First-principles data

| compound | symmetry | case | theory | remark | result |
|---|---|---|---|---|---|
| Ta16AgAu | #12 | - | BEEF-vdW | - | calculated band-gap energy 0.00 eV |
| Ba4Sr2Ca3 (010) surface | #12 | 4.7 Å thick layer | PBEsol | - | specific surface energy 0.41 J/m^2 |
| V3CrRh20 | #42 | - | HSE06 | - | electronic density of states near the Fermi level (within about 0.4 eV) 0.824 states/eV per atom; ΔH_mix relative to CrRh5 (P-62m) and VRh5 (P-62m) -3.615 meV/atom |
| Ge7Si2C3 | #8 | neutral Si on the Ge site (site 4 of 7), supercell of 36 atoms | r2SCAN+SOC | - | electronic density of states near the Fermi level (within about 0.4 eV) 0.049 states/eV per atom |
| HfCoSi | #62 | - | r²SCAN | - | electronic density of states near the Fermi level (within about 0.4 eV) 0.638 states/eV per atom |
| Cr4Cu2CN | Pmm2 | - | PBEsol+DMFT | - | largest persistent d-electron local moment in the paramagnet 0.853 μB; maximum short-time (τ = 0) d-shell moment 2.252 μB; quasiparticle mass renormalization 1.594 |
| Ti2Fe2RhPtAl2 | #115 | Rh-site Au, 1/4 substitution | r²SCAN | - | electronic density of states near the Fermi level (within about 0.4 eV) 0.447 states/eV per atom; electron spin polarization in an energy window around EF 38.06 %; net μ_spin per cell 6.033 μB; maximum site-projected spin moment 1.482 μB |
| RbKAuBi | #40 | Bi-site Sn, 1/8 substitution | PBEsol | doubtful | net μ_spin per cell 0.499 μB; maximum site-projected spin moment 0.095 μB |
| TiNb3CN3 | #160 | - | PET-MAD-S 1.6 (machine-learned potential) | without LO-TO splitting | highest phonon wavenumber at q = 0 (without LO–TO splitting) 619 cm-1 |
| Cd2Hg2SeTe2S | #8 | - | SevenNet-0+D3(BJ) (machine-learned potential) | - | volume 30.9 Å³ per atom |
| Ga4AlP3As2 | R3m | (11-20) surface, 5.9 Å film | HSE06 | - | EA 4.76 eV |
| In4GaP4Sb (100) surface | #44 | 6.3 Å thick layer | PBEsol | - | specific surface energy 0.66 J/m^2 |
| Cu2C3S3 | #2 | Cu-site Ru (site 2 of 3), 12.5% Ru doping | LDA | - | electronic density of states near the Fermi level (within about 0.4 eV) 0.308 states/eV per atom |
| Mg3RuPd2Sn3 | #189 | Sn-site Ge, 1/9 substitution | r²SCAN | - | a-axis length 7.559 Å; unit cell dimension c 3.325 Å; mean dopant-site bond length (CN = 4) 2.608 Å; relative variation of the volume per atom -1.395 % |
| Ba4BiSe2 | I41/amd | neutral Bi vacancy, 28-atom cell | PBEsol | doubtful: the average over energy may be far from the value at the Fermi level itself, and can even change the other way | electronic density of states near the Fermi level (within about 0.4 eV) 0.806 states/eV per atom |
| Zr2TiRh3 | #71 | - | SG4 | doubtful: it includes the strain energy of another functional's geometry | E_f -0.79 eV per atom |
| Mn2NiAl3 (101) surface | #123 | 8.0 Å thick layer | MACE-MPA-0 (machine-learned potential) | - | specific surface energy 1.99 J/m^2 |
| YFe4Ni8 | #12 | neutral Ni-site vacancy (10-fold site), 26 atoms per supercell, pure elements as reference | r²SCAN | - | defect formation enthalpy ΔHf 1.43 eV |
| PdAl4Si | I41/amd | - | PBEsol | - | bulk elastic modulus 99 GPa |
| Ti2Co6B | #225 | Co-site Pd, 1/24 substitution | PBEsol | - | electronic density of states near the Fermi level (within about 0.4 eV) 0.724 states/eV per atom; electron spin polarization in an energy window around EF -19.14 %; net μ_spin per cell 8.091 μB; maximum site-projected spin moment 0.533 μB |
| Sc2GaAl2N5 | R-3m | Ge substituting for Ga, 1 in 4 | AM05 | doubtful: it includes the strain energy of another functional's geometry | substitutional energy 1.54 eV |
| BaRuZnP (100) surface | #129 | 5.9 Å thick layer | PBEsol | - | workfunction 3.27 eV |
| MgY3N | #221 | neutral interstitial Y, supercell of 40 atoms | HSE06 | - | electronic density of states near the Fermi level (within about 0.4 eV) 0.521 states/eV per atom |
| PtTeSe2S2 | P1 | - | r2SCAN+D3(BJ) | - | electronic density of states near the Fermi level (within about 0.4 eV) 0.199 states/eV per atom; G_VRH 16.06 GPa; Young's modulus (Voigt–Reuss–Hill average) 41.23 GPa; νH 0.284 |
| ordered GaP0.2As0.8 (100) surface | #119 | 4.0 Å thick layer | HSE06 | - | specific surface energy 0.54 J/m^2 |
| ordered PbTe0.2Se0.8 | #2 | - | PET-OMAD-S (machine-learned potential) | - | volume 29.4 Å³ per atom |
| MnFe4Co2 | R3m | - | SevenNet-0 (machine-learned potential) | - | E_f 0.04 eV per atom |
| Ge2Sb4STe7 | #6 | - | HSE06 | - | calculated direct band gap 0.524 eV |
| ruthenium dioxide (RuO2) | #136 | (110) face, 9.5 Å thick layer | r²SCAN | - | mean NN distance 1.915 Å; film thickness measured between the outermost atomic centers 8.664 Å; shortest interatomic distance 1.861 Å |
| TiPdGe | #187 | - | rMS-RPBEl | - | calculated band-gap energy 0.00 eV |
| CuAu-ordered copper indium sulfide | - | - | LDA | - | stiffness matrix element C33 106.2 GPa; stiffness matrix element C44 37.56 GPa; νH 0.347 |
| ZrPtSi | #186 | - | WC | - | electronic density of states near the Fermi level (within about 0.4 eV) 0.268 states/eV per atom |